- TiSi(001)/Si(111) interface with Sb substituted for Si, at a coverage of 1.95 × 10¹⁴ atoms cm⁻²: HSE (remark: the Fermi level reaches a band edge; an idealized interface; the same calculation in r2SCAN failed its lab check) electron SBH 0.03 eV, p-type Schottky barrier height 1.12 eV
- hexagonal MoN(11-20)/α-Li2O(111): r2SCAN+rVV10 with HSE06 band edges (remark: this method failed a lab check: a barrier's change between two metals on one substrate) n-type Schottky barrier 2.76 eV, p-type Schottky barrier 3.90 eV
- 4H-SiC(000-1)/Be2Fe interface: r2SCAN with HSE06 band edges (remark: this method failed its lab check) n-type Schottky barrier 1.37 eV, p-type Schottky barrier 1.77 eV
- ScB2 on Ge(111): r2SCAN with HSE06 band edges (remark: this method failed its lab check) n-type Schottky barrier 0.34 eV, p-type Schottky barrier 0.31 eV
- TaSi2 on Si(110), with segregated N: r2SCAN with HSE06 band edges (remark: this method failed its lab check) n-type Schottky barrier 0.44 eV, p-type Schottky barrier 0.68 eV
- GaP(100)/YZn3 interface: r2SCAN with HSE06 band edges (remark: this method failed its lab check) n-type Schottky barrier 0.59 eV, p-type Schottky barrier 1.64 eV
- Co(0001)/LaScO3(100): r2SCAN+rVV10 with HSE06 band edges n-type Schottky barrier 2.29 eV
- PtTe2–HfS2 monolayer interface: r2SCAN+rVV10 with HSE06 band edges (remark: this method failed a lab check: a barrier's change between two contacts, against spectra) n-type Schottky barrier 0.247 eV, p-type Schottky barrier 1.806 eV